DFT results

[PBE] Ga3PSb2 [P3m1]: unit-cell edge length a = 4.218 Å, lattice parameter c = 20.91 Å
[PBE] (010) TiSi surface [Cmmm], 12.4 Å thin film: work function φ = 3.3 eV
[PBE] Zn4SSe2Te [P3m1]: unit-cell edge length a = 4.078 Å, lattice parameter c = 13.39 Å, density = 4.989 g cm⁻³, mean nearest-neighbor separation = 2.459 Å, minimum nearest-neighbour distance = 2.363 Å
[PET-MAD-S 1.6+D3(BJ) (machine-learned potential)] Zn2GeSiN4 [Pc]: cell volume per atom = 11 Å³/atom
[PBE] (10-11) mitrofanovite Pt3Te4 surface, 10.3 Å thin film: work function φ = 4.8 eV
[rev-vdW-DF2] ordered W0.5Mo0.5Si2 [Cmme]: theoretical electronic band gap = 0.0 eV
[PBE0@PBE] (11-20) Sr2NF surface [R-3m], 7.6 Å thin film: ionization potential (IP) = 3.5 eV
[r²SCAN+rVV10] rutile MnF2 [P42/mnm], iron substitutional on manganese (Fe_Mn), 1 of 8 replaced: net magnetic moment of the simulation cell (spin only) = 1 Bohr magnetons, maximum local spin moment = 4.601 Bohr magnetons
[PBE] Ni3Al5 [C2/m]: density of states within about 0.4 eV of the Fermi energy = 0.408 states/eV per atom
[PBEsol] Zr3CuAu3Pb2 [P-62m]: density = 12.63 g cm⁻³, mean nearest-neighbor separation = 2.707 Å, unit-cell edge length a = 7.072 Å, lattice parameter c = 4.075 Å, Cu–neighbour distance averaged over the 6 closest atoms = 2.638 Å, Au–neighbour distance averaged over the 6 closest atoms = 2.767 Å
[RPBE] BaSrZr2O6 [Fm-3m]: electron effective mass m* = 0.53 mₑ
[PBEsol] WN2 [P-6m2], (11-20) surface, 5.8 Å film: specific surface energy = 3.7 J m-2